First-principles data

trigonal Zn2CdS2Te (11-20) surface in P3m1, 8.1 Å film by GGA-PBEsol => electron affinity 3.93 eV
monoclinic ordered Li3PTe3.5Se0.5 in Pm by DFT-LDA (remark: doubtful: it includes the strain energy of another functional's geometry) => energy of mixing from Li3PSe4 and Li3PTe4 in the Pmn21 structure 5.027 meV/atom
orthorhombic Fr2Sb3 in Fmmm by HSE => hole mass (harmonic mean over directions) 0.493 m_e
trigonal ordered PtS0.25Se1.75 in P3m1, neutral H at an interstitial site (H_i), 36-atom cell by r²SCAN+D3(BJ) => largest shift of a host atom 0.399 Å